| crystal | space group | system | expt. | theory | remark | work function Φ [eV] |
|---|---|---|---|---|---|---|
| Zr2O | P-3m1 | (11-20) slab, 4.9 Å film | - | PBEsol | - | 3.14 |
| VSnSe4 | - | S atom occupying a Se lattice site (next to 2 Sn and 1 V) in a sheet, 4.17% S | - | mBEEF | doubtful: the cells may differ in a second way, such as a distortion that only some of them made, so their differences needn't come from the stated change | 6.13 |
| Ca2Ag3In2 | C2/m | (100) surface, 5.1 Å film | - | PBEsol | - | 3.40 |
| Mg5Rh6Te | Cmmm | (0 1 0) slab, 19.7 Å film | - | BEEF-vdW | - | 4.35 |
| HfTaNb2S8 | C2/m | isolated sheet, 1 layer | - | r2SCAN | - | 5.58 |
| Ag2CuIn4 | C2/m | (0 0 1) slab, 16.2 Å film | - | PBEsol | - | 4.15 |
| CaCd2 | P63/mmc | (10-10) surface, 10.3 Å film | - | r²SCAN+SOC | - | 3.17 |
| MgSn2As2 | - | (11-20) film, about 8 Å thick (on the ordered crystal's own axes) | - | PBEsol | - | 4.58 |
| Ag2Al | Cm | (0 1 0) slab, 4.4 Å film | - | HISS | - | 4.40 |
| Pd2TeSe2S | P21 | (1 0 0) slab, 12.2 Å film | - | r2SCAN | - | 4.45 |
| niobium | Fd-3m | (1 1 1) slab, 11.0 Å film | Nb (Im-3m): work function 4.37 eV (single crystal, (111) face, recommended from several methods) | HSE06 | - | 4.17 |
| Zr3C2O | C2/m | (0 1 0) slab, 14.7 Å film | - | BEEF-vdW | - | 3.02 |
| RhCuSe4 | P2/m | (100) surface, 9.6 Å film | - | PBEsol | - | 5.61 |
| HfVS2Se2 | - | isolated sheet | - | r2SCAN | doubtful | 5.85 |
| Y3GeTe2 | C2/m | (0 1 0) slab, 12.7 Å film | - | HSE06 | - | 3.32 |
| LuAu3 | - | (100)-cut slab, about 7 Å thick, with Cu for the outermost Au | - | HSE06 | - | 3.76 |
| Ir8Co | I4/mmm | (1 0 0) slab, 8.0 Å film | - | r²SCAN+rVV10 | - | 4.98 |
| ScNbSi | P4/nmm | (100) surface, 9.6 Å film | - | BLYP | - | 2.81 |
| Ca2MgNi2 | Immm | (100) surface, 8.3 Å film | - | WC | - | 2.42 |
| Ca2AgAuAs2 | - | (11-20)-cut slab, about 9 Å thick, with Hg for the outermost Ag | - | PBEsol | - | 4.31 |
| Au3In4Bi3 | P3m1 | (11-20) surface, 6.7 Å film | - | r2SCAN | - | 4.22 |
| PdZn5 | Cmmm | (0 1 0) slab, 11.5 Å film | - | N12 | - | 4.02 |
| Fe2Co | P-6m2 | (11-20) slab, 3.6 Å film | - | r2SCAN | - | 3.74 |
| Mg2IrSi2 | P4/mbm | (1 0 0) slab, 15.5 Å film | - | HSE06 | - | 4.11 |